First-principles data

At the r2SCAN+U+rVV10 level, Rb3CrCl6 (space group R-3c) shows an electron mass (in the ab plane) of 9.4 m_e and an electron mass (along c) of 12 m_e.

At the r2SCAN+rVV10 level, ReTe₂Cl₁₂ (space group P-1, no. 2) shows a mean spins with what they induce (Re) of 3 μB.

According to r2SCAN shifted to the HSE06 gap, RhInSr₂O₆ (space group P2₁/c, no. 14) has a refractive index at 589 nm (at 51° from a) of 2.41, a refractive index at 589 nm (at 38° from c) of 2.63 and a refractive index at 589 nm (at 42° from b) of 3.08.

According to r²SCAN, Nb2InC (space group R-3m) has a mean Bader charge (Nb) of 1.23 e, a mean Bader charge (In) of -0.56 e and a mean Bader charge (C) of -1.89 e.

At the r²SCAN level, Zn₂LiNaH₆ (space group C2/c, no. 15) shows a mean Bader charge (Na) of 0.85 e, a mean Bader charge (Li) of 0.89 e, a mean Bader charge (Zn) of 0.76 e and a mean Bader charge (H) of -0.54 e.

At the r²SCAN level, HfRh3Zn2 (space group P-3m1) shows a states at the Fermi level of 0.28 per eV per atom.

At the r2SCAN+rVV10 level, Sr2GeTe4 (space group Ama2) shows a mean Bader basin volume (Sr) of 21.2 Å³, a mean Bader basin volume (Ge) of 19.4 Å³ and a mean Bader basin volume (Te) of 46.3 Å³.

According to r²SCAN, CaY₂CBi (space group P4/mmm, no. 123) has a nearest neighbours (Y–C) of 2.45 Å, a nearest neighbours (Ca–C) of 2.51 Å and a nearest neighbours (Ca–Bi) of 3.47 Å.

According to r2SCAN+rVV10, Al₂MnTe₄ (space group I-42m, no. 121) has a bulk modulus of 35 GPa.

At the r²SCAN level, Sn₅Zn₃Sr₂ (space group Ibam, no. 72) shows a calculated band gap with spin-orbit coupling of 0.00 eV.

According to r2SCAN shifted to the HSE06 gap+SOC, BiS₂ (bismuth disulfide) (space group P2₁, no. 4) has a refractive index at 589 nm (along b) of 4.12, a refractive index at 589 nm (along a) of 4.50 and a refractive index at 589 nm (perpendicular to the ab plane) of 4.60.

According to r²SCAN, Ga₅Zn₅Ag₂ (space group C2/m, no. 12) has a permittivity at 633 nm (ε1) of -33 and a permittivity at 633 nm (ε2) of 28.